DFT results

La8GeSb3Te4 [No. 166], 121Sb Mössbauer spectrum by r2SCAN+rVV10 -> Sb Mössbauer isomer shift with respect to InSb 1.19 mm/s, quadrupolar coupling constant at the Sb nucleus -0.78 mm/s, electric field gradient V_zz at Sb 1.78 ×10²¹ V/m², quadrupole asymmetry parameter for antimony 0.49
Ag6BaSb2 [No. 123] by DFT-r2SCAN -> real part of the dielectric constant at a wavelength of 633 nm -0.75, dielectric loss factor ε″ at 633 nm wavelength 9.3
NaPuMo2O8 [I-4] by r2SCAN+U -> E_VBM − E_VBM(opposite spin) 2.37 eV, opposite-spin CBM relative to the overall CBM 0.23 eV
Sn4PdLa2 [No. 38] by DFT-r2SCAN -> real part of the dielectric constant at a wavelength of 633 nm -1.1, dielectric loss factor ε″ at 633 nm wavelength 21
Sn2Ir3Ti2 [No. 160] by DFT-r2SCAN -> N_3d(E_F) of Ti in states/(eV·Ti atom) 1.16, N_5d(E_F) of Ir in states/(eV·Ir atom) 0.69, N_5s(E_F) of Sn in states/(eV·Sn atom) 0.030, N_5p(E_F) of Sn in states/(eV·Sn atom) 0.23
Cr3B4 [No. 71] by DFT-r2SCAN -> L* 79, CIELAB red-green coordinate a* -1, b* coordinate in CIELAB colour space 7, chroma (C*_ab) 7
C22H40N10O8 [No. 2] by r2SCAN+rVV10 -> electron effective mass m_e* at 8° from c 5.9 m_0, effective mass of electrons at an angle of 7° to the crystallographic a axis 11 m_0, electron effective mass at 4° from the normal to the ac plane 22 m_0
SrGeSe2 [No. 31] by r2SCAN+rVV10 -> effective mass of electrons along the crystallographic c axis 0.25 m_0, electron effective mass m_e* along the a direction 0.45 m_0, m_e*[010] 50 m_0
SrV2O6 [C222] by r2SCAN shifted to the HSE06 gap -> direct absorption edge (α = 1 μm⁻¹) 4.48 eV, calculated energy difference ΔE (absorption onset minus band gap) 0.11 eV, direct absorption edge (α = 10 μm⁻¹) 4.70 eV, linear absorption coefficient (direct transitions, 589 nm) 0.00 per μm, theoretical maximum power conversion efficiency of a 0.5 μm thick solar cell from direct absorption 0.0 %
Ag4Pt3 [No. 12] by DFT-r2SCAN -> real part of the dielectric constant at a wavelength of 633 nm -8.5, dielectric loss factor ε″ at 633 nm wavelength 18
CrPdGeO6 [No. 102] by DFT-r2SCAN -> ΔE to next VB (same spin) 0.00 eV
GaPSe4 [P222] by r2SCAN+rVV10 -> Ga 4s orbital occupancy per atom 1.0, centroid of the occupied Ga 4s PDOS (E_VBM = 0) -7.00 eV, Ga 4p orbital occupancy per atom 1.7, P 3p orbital occupancy per atom 2.9, Se 4p orbital occupancy per atom 4.3, centroid of the occupied Se 4p PDOS (E_VBM = 0) -2.39 eV
SnNi2Y [No. 225] by DFT-r2SCAN -> spectral position of the reflectivity minimum 400 nm, dip reflectance 35 %
AlBiAsO6 [No. 163] by DFT-r2SCAN -> electric field gradient V_zz at O -11.1 ×10²¹ V/m², quadrupole asymmetry parameter for oxygen 0.99, absolute value of the nuclear quadrupole coupling constant of oxygen 6.86 MHz, max. NQR freq. (O) 1.82 MHz
Rb2BaC2O6 [No. 166] by DFT-r2SCAN -> in-plane (ab) hole effective mass 2.6 m_0, hole eff. mass (c direction) 20 m_0
C3H12Ag2Br2N6S3 [No. 13] by r2SCAN+rVV10 -> H 1s orbital occupancy per atom 0.5, centroid of the occupied H 1s PDOS (E_VBM = 0) -8.71 eV, S 3p orbital occupancy per atom 4.5, centroid of the occupied S 3p PDOS (E_VBM = 0) -2.56 eV, Br 4p orbital occupancy per atom 5.7, centroid of the occupied Br 4p PDOS (E_VBM = 0) -1.88 eV
TaZr3Hf3N8 [No. 166] by DFT-r2SCAN -> L* 84, CIELAB red-green coordinate a* 0.00, b* coordinate in CIELAB colour space 73, chroma (C*_ab) 73
AlCu3La2Ge4 [No. 115] by DFT-r2SCAN -> N_5d(E_F) of La in states/(eV·La atom) 0.20, N_4f(E_F) of La in states/(eV·La atom) 0.055, N_3d(E_F) of Cu in states/(eV·Cu atom) 0.069, N_3p(E_F) of Al in states/(eV·Al atom) 0.041, N_4s(E_F) of Ge in states/(eV·Ge atom) 0.021, N_4p(E_F) of Ge in states/(eV·Ge atom) 0.18
PtBaSi [No. 198] by DFT-r2SCAN -> cell volume per atom 24.8 Å3/atom
Ag8Te2S [No. 12] by DFT-r2SCAN -> average interband dielectric loss factor ε″ over the 800–2500 nm band 14
dibarium trisilicate [No. 4] by DFT-r2SCAN -> elastic stiffness constant C11 97.9 GPa, elastic stiffness constant C12 36.8 GPa, elastic stiffness constant C13 53.5 GPa, elastic stiffness constant C22 106 GPa, elastic stiffness constant C23 32.1 GPa, elastic stiffness constant C33 117 GPa
Ni2HgTeO6 [No. 146] by r2SCAN+U -> electric field gradient V_zz at Te 2.72 ×10²¹ V/m², quadrupole asymmetry parameter for tellurium 0.00
VGaNa2F8 [No. 65] by r2SCAN+U shifted to the HSE06 gap -> long-wavelength refractive index 1.43, electronic contribution to the dielectric constant 2.04, optical constant n at 589 nm 1.44, static electronic birefringence 0.062, Δn at 589 nm 0.066, constringence 78
Co2EuP2 [No. 139] by DFT-r2SCAN -> magnetization 1.23 T, electron spin polarisation at ε_F 37 %
D019 GaFe3 by DFT-r2SCAN -> L* 81, CIELAB red-green coordinate a* -1, b* coordinate in CIELAB colour space 3, chroma (C*_ab) 3
Ga3Cu2Ba [No. 63] by DFT-r2SCAN -> Ga 4p orbital occupancy per atom 2.6, barycentre of the filled part of the Ga 4p band referenced to the Fermi energy -3.21 eV
Pt5YGe [No. 123] by DFT-r2SCAN -> formation energy -0.84 eV per atom
SnZn2Ca2 [No. 65] by DFT-r2SCAN -> unscreened plasma frequency 4.95 eV, √⟨v_F²⟩ 7.75 ×10⁵ m/s, interconnect figure of merit ρλ 17.0 ×10⁻¹⁶ Ω m², lowest Drude plasma frequency 3.06 eV, largest principal plasma frequency 6.97 eV, resistivity–mean free path product along the best axis 9.53 ×10⁻¹⁶ Ω m²
gamma0-lithium magnesium orthosilicate by DFT-r2SCAN -> mean Bader basin volume V_Bader of Li 3.1 Å³, mean Bader basin volume V_Bader of Mg 5.0 Å³, mean Bader basin volume V_Bader of Si 2.8 Å³, mean Bader basin volume V_Bader of O 17.4 Å³
Cd2SrAs2 [No. 164] by r2SCAN+rVV10 shifted to the HSE06 gap -> ordinary index n_o at 589 nm (E ⊥ c) 3.79, c-axis refractive index at 589 nm 3.65
RuPtYBa3O9 [No. 12] by DFT-r2SCAN -> bulk modulus B_0 119 GPa
Mn3K2Cl8 [No. 166] by r2SCAN+U+rVV10 -> in-plane (ab) hole effective mass 2.4 m_0, hole eff. mass (c direction) 42 m_0